r2SCAN+rVV10 run on La/Ta co-doped tetragonal ZrO2 (P42/nmc) with 12.5% La and 12.5% Ta on the cation sites, stress-free, one quasi-random Zr24La4Ta4O64 cell (remark: not checked against measurements) finished: pseudocubic short-axis length = 5.162 angstrom, intermediate edge length of the pseudocubic cell = 5.171 angstrom, longest pseudocubic lattice constant = 5.237 angstrom
LC-ωPBE-D3(BJ)/SMD//B3LYP-D4 run on the aqueous cleavage of the Si-N bond of SiH2(NH2)-NHSiH3 (a cluster model of hydrogen-rich nitride or polysilazane) by HF2⁻, 3 further explicit waters, etchant at 1 mol/L, associative path (remark: this method missed its lab check) finished: ΔG(separated reactants → reactant complex) at 25 °C = 21.9 kJ mol⁻¹, ΔG_TS1 relative to the sum of the isolated reactants (Si–F bond making, T = 25 °C) = 37.1 kJ mol⁻¹, Gibbs free energy at 25 °C of adduct intermediate Int1 referenced to the infinitely separated reactants = -33.8 kJ mol⁻¹, Gibbs energy of the Si–F bond-forming transition state (TS2) at 25 °C measured from the reactants at infinite separation = 12.5 kJ mol⁻¹, ΔG of the second intermediate vs. separated reactants (adduct, 25 °C) = -6.3 kJ mol⁻¹, Gibbs free energy of TS3 (H transfer) relative to the separated reactants at 25 °C = 3.3 kJ mol⁻¹
r2SCAN + harmonic transition-state theory run on a Si dangling bond (backed by three Si) near the interface of HfO2 on Si(001), 0.7 Å into the Si from interface 2, the lower (001) face of Si against HfO2, total charge +1, reaction: Si-H → bare Si + H in a nearby bond (remark: one path at one site in one model; the atom ends bonded to another, not bare; the products have a lower arrangement; a carrier stays in the bands, so the reacting atoms have another charge; only H's modes are counted; no tunnelling; the same calculation in HSE06 missed its lab check) finished: KIE (kH/kD) of the reverse reaction at 125 °C = 1.8, KIE (kH/kD) of the reverse reaction at 400 °C = 1.6
RPA@PBEsol//r2SCAN+rVV10 run on SiH2Cl2 adsorbed on single-layer MoS2 without a substrate, coverage 0.72 per nm², intact (remark: not checked against measurements) finished: binding energy to the surface (negative if bound) = -0.27 eV
rev-vdW-DF2//r2SCAN+rVV10 run on bare TiN(100), reaction [C5H4N]* + Mo(PhEt)2 → [C5H4N]Mo(PhEt)* + PhEt (Mo(PhEt)2 = bis(ethylbenzene)molybdenum) at a full inhibitor layer of pyridine (bound by pyridine → C5H4N* + ½ H2; 4.5 per nm²), less one molecule per cell,, 1.78 nm² cell (remark: not checked against measurements; a structure isn't fully relaxed; from a constrained structure, not a true saddle) finished: transition-state level, with the zero of energy at the separated reactants = 2.06 eV
rev-vdW-DF2//r2SCAN+rVV10 run on atomic H adsorbed on 4H-SiC(0001), with one H on each top Si atom, coverage 1.02 per nm², reacted: H2 (with H from the surface, unbound) (remark: not checked against measurements; other products may be lower) finished: ΔE_ads, reactive, from the gas phase (exothermic < 0) = -0.88 eV
DD-PBE0 run on Cl_i in a-In-Ga-Zn-O (In:Ga:Zn = 1:1:2), Fermi level at the conduction band minimum, against ½Cl2 (remark: a learned potential made the glass; not checked against measurements) finished: site-to-site standard deviation of the formation energy in charge state -1 = 0.29 eV
r2SCAN on HSE06 geometries run on m-hafnium oxide, Cu_{Hf} defect, charge -2, spin 1/2, about C1 symmetry, nucleus: O with 1 Cu at 2.11 Å and 3 Hf at 2.12 to 2.22 Å, 2.11 Å from the atom with the most spin finished: eQV_zz/h at the ¹⁷O nucleus = -1.57 MHz, net spin within the atom's Voronoi cell = 0.080 electrons
r²SCAN run on zinc oxide (space group P6_3mc), wurtzite structure, in tension along [2-1-10], other stresses relaxed finished: ε_trans along [0001] at ε_axial = +1% = -0.3 %, ε_trans along [0001] at ε_axial = +2.5% = -0.7 %, ε_trans along [0001] at ε_axial = +5% = -1.4 %, ε_trans along [0001] at ε_axial = +7.5% = -2.3 %, ε_trans along [0001] at ε_axial = +10% = -3.3 %, ε_trans along [0001] at ε_axial = +12.5% = -4.3 %
RPBE//rev-vdW-DF2 run on the reaction IrCp(CO)2* + H* → Ir(CO)2* + CpH* on Ir(111) (remark: this method puts whole depositions too far uphill) finished: ΔE of reaction with adsorbates at infinite separation = -0.19 eV
GGA-PBEsol run on polar orthorhombic (Pca21) Hf0.5Zr0.5O2 with Ti on 25% of the cation sites, stress-free, one quasi-random Hf12Zr12Ti8O64 cell finished: mean static relative permittivity at constant strain = 33.9, static k value along the long a-axis at fixed strain = 27.7, constant-strain static dielectric constant, b-axis component = 39.4, static relative permittivity εr along the polar c-axis at constant strain = 34.4
HSE06 on r2SCAN geometries run on amorphous In-Zn-O with In:Zn = 1:3, O atom (bonded to 2 In and 2 Zn at 1.96 to 2.15 Å), defect-free, quenched sample 3 (remark: such values missed their lab check; a learned potential made the glass) finished: ¹⁷O quadrupolar coupling constant C_Q = 2.25 MHz
optB88-vdW//rev-vdW-DF2 run on elementary step cyclo[CCHCHCHCH]* → cyclo[CCCHCHCH]* + H* on the Mo(110) surface (remark: not checked against measurements) finished: ΔE of reaction with adsorbates at infinite separation = -0.50 eV
r2SCAN + T-matrix and Boltzmann transport run on magnesium oxide (space group Fm-3m), Ga_{Mg} defect, charge +1, no free-carrier scattering, 1e20 defects/cm³, 300 K, relaxation-time approximation (remark: this method missed its lab check on dopants that give free carriers; the defect's scattering is probably a little low) finished: frequency at which the cumulative κL reaches 50% of its total = 6.3 THz, phonon mean free path at 50% cumulative thermal conductivity = 29 nm
LC-ωPBE-D3(BJ)/SMD//B3LYP-D4 run on the aqueous cleavage of the Si-N bond of Si(NH2)3-N(CH3)SiH3 (a cluster model of SiCN) by acid hydrolysis with H3O⁺, 3 further explicit waters, etchant at 1 mol/L, an alternative to the lowest path found, associative path (remark: this method missed its lab check; ωB97M-V's Si-N barriers are far below those from measured etch rates) finished: overall free-energy barrier ΔG‡ (25 °C, largest climb from the reactants or any earlier minimum) = 64.2 kJ mol⁻¹
RPBE on r2SCAN geometries run on uncovered Pd(110) substrate, recoil ejection of Pd from the surface, kick along the outward normal to the Pd atom, which has 7 Pd-Pd bonds to the surface and is outermost, 0.86 nm² cell at 0 K (remark: the same calculation in r2SCAN missed its lab check on differences between elements' cohesive energies) finished: vertical dissociation energy for removing a neutral palladium atom at fixed geometry = 3.30 eV
B2GP-PLYP-D3(BJ)//ωB97X-D3(BJ) run on gas-phase dissociative electron attachment e⁻ + WCp2H → WCpH⁻ + Cp (remark: not checked against measurements) finished: thermodynamic energy threshold E_thr at 0 K = 4.73 eV
rev-vdW-DF2//r2SCAN+rVV10 run on amorphous SiO2 surface with an OH density of 4.1 nm⁻², reaction O-H* + HfCl4 → O-HfCl3* + HCl at a full inhibitor layer of methanesulfonic acid (bound by MeSO3H + OH* → CH3SO3* + H2O; 3.4 per nm²), 1.45 nm² cell (remark: not checked against measurements; one patch of a glass that a learned potential made; the slab has a lower form) finished: transition-state level, with the zero of energy at the separated reactants = 0.69 eV, activation barrier relative to the adsorbed state = 1.69 eV, shift of the transition-state energy by the inhibitor, inhibited less uninhibited surface, each at its best site = 1.16 eV, energy of the adsorbed products relative to the separated reactants = 0.64 eV, energy of the separated products relative to the separated reactants = 0.06 eV
GGA-PBEsol run on AlN (space group P63mc), ordered alloy with Mg on 1 of 8 Al sites, wurtzite structure, neutral Al7MgN8 cell of symmetry P3m1, in tension along [0001], other stresses relaxed (remark: not checked against measurements; earlier instabilities weren't tested) finished: ideal tensile strength (ITS, first local maximum in true stress) = 37.0 GPa, engineering tensile strain at peak stress = 15.6 %, change in ideal tensile strength relative to the pure host = -10.0 %
harmonic transition-state theory on RPBE//rev-vdW-DF2 run on surface reaction CH3NH_ads → CH2NH_ads + H_ads on CoAl(110), Al/Co termination finished: log10 of the forward rate constant in s⁻¹ at 200 °C = 7.4, log10 of the forward rate constant in s⁻¹ at 300 °C = 8.3, log10 of the forward rate constant in s⁻¹ at 400 °C = 9.0, log10 kb (s⁻¹ per site, unit coverages) at 300 °C = 3.9
r2SCAN+rVV10 run on 2-atom Sn cluster on the bare GaN(10-10) surface, lowest flat-lying form finished: r_min(Sn-Sn) within the cluster = 2.87 angstrom, d_min(N_surf) = 2.27 angstrom, cluster net charge from Bader analysis = 0.72 e, cluster-projected net spin moment, Hirshfeld scheme = 0.0 μB, energy to detach the cluster from the support with its shape held frozen (positive if bound) = 3.85 eV
rev-vdW-DF2 run on AlHCl on the (111) surface of nickel (remark: some starts fell apart, so it may be short-lived) finished: net Bader charge of the adsorbate = 0.62 e, work-function difference between the surface with and without the adsorbate, one adsorbate per 0.85 nm² = 0.08 eV, upper end of the adsorbate's harmonic vibrational spectrum = 1873 cm-1
r²SCAN run on m-phase Hf0.5Zr0.5O2 with P21/c symmetry, clamped to the polar phase's (001) plane at -1% biaxial strain, in its own lowest orientation, one quasi-random Hf16Zr16O64 cell (remark: not checked against measurements) finished: pseudocubic short-axis length = 5.000 angstrom, intermediate edge length of the pseudocubic cell = 5.214 angstrom, longest pseudocubic lattice constant = 5.337 angstrom
r²SCAN run on zirconium nitride (space group Fm-3m), bound F–vacancy pair, with the vacancy on the N site,, F next to 6 Zr (remark: rough, from a coarse k-mesh) finished: defect relaxation volume = 3.7 Å3